Computed values

1. thermal Ru ALD on Ru(10-11) using sequential pulses of CpRu(CO)2Et, O2 and H2, doses: 10 Pa for 2 s then 100 Pa for 10 s then 100 Pa for 10 s, with 5 s purges: a mean-field microkinetic model on optB88-vdW//rev-vdW-DF2 (worse than guessing on published processes) (remark: this model missed its lab check; the model has no sink for the precursor's carbon, so any that stays limits growth; saturation is unsure, as dense layers rebuild the surface; self-limited growth) net Ru growth per cycle (200 °C) 1.2 atoms/nm², net Ru growth per cycle (300 °C) 3.1 atoms/nm², net Ru growth per cycle (400 °C) 3.4 atoms/nm²